YScGeSe (R3m)
functional: r²SCAN
DOS(E$_F$): 0.14 per eV per atom

Sr$_2$AuGa$_3$Sn$_4$ (P$\bar{4}$m2)
functional: r²SCAN
ρλ along the worst axis: 98.5 ×10⁻¹⁶ Ω m²

Mg3Ni4Al (P4/mmm)
functional: r²SCAN
ρλ along the worst axis: 12.2 ×10⁻¹⁶ Ω m²

In2AlAs3 (I-4m2)
functional: GW (G₀W₀@r²SCAN)
theoretical minimum direct band gap: 1.22 eV
quasiparticle weight at the valence band maximum: 0.77
quasiparticle weight at the conduction band minimum: 0.79
bandgap calculated with spin–orbit coupling (SOC): 1.12 eV
theoretical E$_g$^dir (with SOC): 1.12 eV